DFT results

Formula; Space group; Theory; DOS within ~0.2 eV of EF [states/eV per atom]
VTaNbN3; P3m1; DFT-PBEsol; 0.581